Formula, System, Method, Remark, Result
TiI₄(ads) → TiI₃(ads) + I(ads) on TiN(100) with mixed N/Ti termination, -, optB88-vdW//rev-vdW-DF2, "this method puts whole depositions too far uphill; an adsorbed state has a lower form, perhaps behind a barrier", ΔE_rxn (species adsorbed separately) -1.34 eV
Si₃₂C₁₆O₄₈H₃₂ model of organosilicate glass (SiCOH) in which one bridge in four is CH₂, "reaction Si-O + HCl → Si-Cl + H-O of one molecule with one Si-O bond, attack at the Si of one SiO3C1 unit, 1.63 Å bond taken as typical, leaving O shared by 2 Si with a bridging angle of 140°", rev-vdW-DF2 on r2SCAN+rVV10 geometries, the same calculation in r2SCAN+rVV10 missed its lab check on reaction energies; the glass is a bond-switching model; the attacked bond doesn't fully break, "energy of reaction from the separated gas molecule and glass, negative when energetically favored 1.06 eV"
reaction SiH4* + Cl* → SiH3* + HCl* on Si-terminated ZrSi2(021) (axes c < a < b), -, r2SCAN+rVV10//rev-vdW-DF2, not checked against measurements, ΔE_rxn (species adsorbed separately) 0.65 eV
the reaction CCHCHCCHC* → CHCCHCHC* + C* on Si-terminated C49-TiSi2(021) (axes a < c < b), -, rev-vdW-DF2, not checked against measurements, ΔE_rxn (species adsorbed separately) -0.23 eV
"hydroxylated monoclinic ZrO2(-111), with 4.5 bridging OH per nm²", "reaction OH* + EtOH → OEt* + H2O (EtOH = ethanol), 1.33 nm² cell", rev-vdW-DF2//r2SCAN+rVV10, not checked against measurements, E(adsorbed products) − E(separated reactants) -1.28 eV; reaction energy from the separated reactants to the separated products -0.11 eV; ΔE_des (gaseous product) 1.18 eV
Al(C₂H₅)Cl₂(ads) → AlCl₂(ads) + C₂H₅(ads) on mixed-terminated (Al/Ir) IrAl(110), -, RPBE//rev-vdW-DF2, this method puts whole depositions too far uphill, ΔE_rxn (species adsorbed separately) -0.29 eV
CoH(PF₃)(ads) → Co(PF₃)(ads) + H(ads) on CoAl(110) with mixed Al/Co termination, -, rev-vdW-DF2, this method puts whole depositions too far uphill; a ligand is bound by another atom than usual; the program warned about an electronic state, ΔE_rxn (species adsorbed separately) -0.15 eV
a-MoO₃ with 4.1 OH/nm² (Mo native oxide model), "reaction [C4H9S]* + HfCl4 → Cl* + [C4H9S]HfCl3 at a full inhibitor layer of butanethiol (bound by BuSH + OH* → C4H9S* + H2O; 4.1 per nm²), 1.46 nm² surface unit cell", HSE06-D3(BJ)//r2SCAN+rVV10, not checked against measurements; one patch of a glass that a learned potential made; the separated products may be too high, reaction energy from the separated reactants to the separated products 1.18 eV
a-Si₃N₄ with 4.3 NH₂/nm² and 4.3 NH/nm², "etch step (*N)2(*NH)Si(NH2) + H2O(g) → (*N)2(*NH)Si(OH) + NH3(g) (H2O replacing NH2), at the Si atom initially coordinated to four N atoms at 1.71, 1.71, 1.81 and 1.85 Å, breaking the 1.71 Å bond, 1.16 nm² supercell", HSE06-D3(BJ)//r2SCAN+rVV10, "not checked against measurements; its edge-sharing tetrahedra may be unusually reactive; one patch of a glass that a learned potential made; one site of one small amorphous model; other bonds change too; the surface is metastable, as it has a lower form", reaction energy from separated reactants to separated products -0.07 eV; reaction energy before product desorption (relative to isolated reactants) -0.64 eV
elementary step Si₂H₆(ads) + Cl(ads) → SiH₃SiH₂(ads) + HCl(ads) on tetragonal WSi₂(112) with Si termination, -, rev-vdW-DF2, not checked against measurements, ΔE_rxn (species adsorbed separately) 0.59 eV
clean (110) surface of molybdenum, "reaction hexyne → C6H9* + H* (by C-H scission; hexyne = 3-hexyne), 1.12 nm² surface unit cell", optB88-vdW//r2SCAN+rVV10, not checked against measurements, "reaction energy with the products still adsorbed and the surface annealed, referenced to the separated reactants -4.00 eV"
reaction of adsorbed cyclo[C(CHCH₃)CHCHCHCHCH] with adsorbed O to adsorbed cyclo[C(CHCH₂)CHCHCHCHCH] and OH on Ru(0001), -, RPBE//rev-vdW-DF2, not checked against measurements, ΔE_rxn (species adsorbed separately) 0.57 eV
amorphous InGaZnO₄ with 6.9 OH groups per square nanometer, "reaction O-H* + O-Zr(NMe2)3* → (O)2Zr(NMe2)2* + HNMe2 (later ligand exchange; following O-H* + Zr(NMe2)4 → O-Zr(NMe2)3* + HNMe2; the grafted Zr is bonded to one O and one OH of the surface), surface cell area 1.16 nm²", rev-vdW-DF2//r2SCAN+rVV10, not checked against measurements; may be largely strain; one patch of a glass that a learned potential made; other bonds change too, "net reaction energy to the desorbed, separated products -0.05 eV; reaction energy to the adsorbed products, before desorption -0.81 eV; desorption energy of the volatile product 0.77 eV"
amorphous TiO₂ surface bearing 4.1 OH groups per nm², "reaction [C2H5O]* + HfCl4 → Cl* + [C2H5O]HfCl3 at a full inhibitor layer of ethanol (bound by EtOH + OH* → C2H5O* + H2O; 4.1 per nm²), less one molecule per cell,, 1.46 nm² surface unit cell", ωB97M-V//r2SCAN+rVV10, not checked against measurements; in the adsorbed product the ligand only bridges to the surface; one patch of a glass that a learned potential made, E(adsorbed products) − E(separated reactants) -1.98 eV
CH₂CHC(O)CHCHCHC* → CH₂CHC(O)CHCCHC* + H* on Ni(111), -, r2SCAN+rVV10//rev-vdW-DF2, "not checked against measurements; close to its periodic image, so may depend on the cell's size", ΔE_rxn (species adsorbed separately) 0.21 eV
AlFI* → AlI* + F* on the Al-terminated Al₃Ti(110) surface, -, r2SCAN+rVV10//rev-vdW-DF2, this method puts whole depositions too far uphill, ΔE_rxn (species adsorbed separately) 0.50 eV
"SiClCH₃* → CH₃* + SiCl* over the Si-terminated (011) facet of RhSi (MnP-type structure, b < a < c)", -, optB88-vdW//rev-vdW-DF2, not checked against measurements, ΔE_rxn (species adsorbed separately) 0.11 eV
the reaction AlH2(EtCp)* → AlH2* + (EtCp)* on Al/Ni-terminated NiAl(110), -, rev-vdW-DF2, this method puts whole depositions too far uphill, ΔE_rxn (species adsorbed separately) 0.34 eV
amorphous SiO₂ surface bearing 4.1 OH groups per nm², "reaction O-H* + HfCp(NMe2)3 → O-Hf(C5H5)(NMe2)2* + HNMe2 (HfCp(NMe2)3 = (cyclopentadienyl)tris(dimethylamido)hafnium) at a full inhibitor layer of methanesulfonic acid (bound by MeSO3H + OH* → CH3SO3* + H2O; 3.4 per nm²), less one molecule per cell,, 1.45 nm² surface unit cell", HSE06-D3(BJ)//r2SCAN+rVV10, not checked against measurements; one patch of a glass that a learned potential made; the slab has a lower form, reaction energy from the separated reactants to the separated products -0.63 eV
bare amorphous Al₂O₃ substrate, "reaction Hf(NEtMe)4 → Hf(NEtMe)3* + NEtMe* (Hf(NEtMe)4 = tetrakis(ethylmethylamido)hafnium), 1.11 nm² surface unit cell", HSE06-D3(BJ)//r2SCAN+rVV10, not checked against measurements; one patch of a glass that a learned potential made, E(adsorbed products) − E(separated reactants) -3.51 eV
surface reaction TaF₅(ads) + SiH₃(ads) → TaF₄(ads) + SiH₃F(ads) on Si-terminated TaSi₂(101̄2), -, r2SCAN+rVV10//rev-vdW-DF2, this method puts whole depositions too far uphill, ΔE_rxn (species adsorbed separately) -0.41 eV
transfer of one CH₃C(CH₂)CH₃ ligand from adsorbed Sc(CH₃C(CH₂)CH₃)Cl₂ onto the Al/Sc-terminated Al₃Sc(111) surface to leave adsorbed ScCl₂, -, RPBE//rev-vdW-DF2, this method puts whole depositions too far uphill, ΔE_rxn (species adsorbed separately) 0.33 eV
the reaction C2H5* + O* → CH3CH* + OH* on Pt(111), -, r2SCAN+rVV10//rev-vdW-DF2, not checked against measurements, ΔE_rxn (species adsorbed separately) 0.02 eV
Zn(C₂H₅)Cl* → Zn(C₂H₅)* + Cl* on Ir(111), -, r2SCAN+rVV10//rev-vdW-DF2, this method puts whole depositions too far uphill; a bond is so stretched that an adsorbate may be little more than its pieces, ΔE_rxn (species adsorbed separately) -0.27 eV
reaction Ni(CH3N(CH2)CH2CH(CH3)O)(dmap)* → Ni(dmap)* + CH3N(CH2)CH2CH(CH3)O* on Ni-terminated δ-Ni2Si(100) (axes b < a < c), dmap: 1-dimethylamino-2-propoxide, RPBE//rev-vdW-DF2, this method puts whole depositions too far uphill, ΔE_rxn (species adsorbed separately) -1.38 eV
AlH₃Cl* → AlH₃* + Cl* on Cu(111), -, optB88-vdW//rev-vdW-DF2, this method puts whole depositions too far uphill, ΔE_rxn (species adsorbed separately) 0.43 eV
step in which adsorbed NH₂ and adsorbed O react to give adsorbed NH and adsorbed OH on Co(0001), -, rev-vdW-DF2, not checked against measurements, ΔE_rxn (species adsorbed separately) -0.16 eV
hydrogenated amorphous silicon nitride (SiN:H) with 20% H (modelled as Si44N62H26), "reaction Si-H + CH3OH → Si-OCH3 + H2 of one molecule with one Si-H bond, at one 1.48 Å bond picked for a low transition state, with the attacked Si bonded to 1 H and 3 N, and the leaving H to 1 Si", r2SCAN on r2SCAN+rVV10 geometries, the same calculation in r2SCAN+rVV10 missed its lab check on reaction energies; the glass is a bond-switching model, "reaction energy E_rxn (w.r.t. the isolated molecule and bare glass, by-product outgassed, negative if downhill) -1.16 eV"
"H-containing amorphous SiBCN (8 at.% H, simulated as Si₂₈B₂₄N₅₄C₈H₁₀)", "reaction Si-C + NH3 → Si-NH2 + H-C of one molecule with one Si-C bond, avg. over 3 typical bond sites", rev-vdW-DF2 on r2SCAN+rVV10 geometries, the same calculation in r2SCAN+rVV10 missed its lab check on reaction energies; the glass is a bond-switching model; this glass's gap and easiest reactions may be those of defects; many such bonds gave no path; at some sites the attacked bond doesn't fully break, "energy of reaction from the separated gas molecule and glass, negative when energetically favored 3.13 eV"
organosilicate glass (SiCOH) with CH3/Si = 2/3 (Si₂₇C₁₈O₄₅H₅₄ model), "reaction Si-CH3 + H2 → Si-H + CH4 of one molecule with one Si-CH3 bond, for one representative 1.84 Å Si–C bond, attacked Si coordinated by 3 O and 1 C, leaving C by 3 H and 1 Si, at 110°, 110° and 111° to the breaking bond", r2SCAN on r2SCAN+rVV10 geometries, the same calculation in r2SCAN+rVV10 missed its lab check on reaction energies; the glass is a bond-switching model, "reaction energy E_rxn (w.r.t. the isolated molecule and bare glass, by-product outgassed, negative if downhill) -0.15 eV"
elementary step *PH → *H + *P on the Si-terminated (111) surface of CoSi₂, -, optB88-vdW//rev-vdW-DF2, not checked against measurements, ΔE_rxn (species adsorbed separately) -0.07 eV
amorphous Ta2O5 with 4.7 OH per nm², "reaction C5H7O2* + H* → Hacac at a full inhibitor layer of acetylacetone (enol) (bound by Hacac + OH* → C5H7O2* + H2O; 3.1 per nm²), 1.27 nm² cell", ωB97M-V//r2SCAN+rVV10, r2SCAN+rVV10 missed its lab check on layers' densities and losses; one patch of a glass that a learned potential made; other bonds change too; the gaseous product is hardly bound there; the slab has a lower form, ΔE_rxn (adsorbed products) 1.31 eV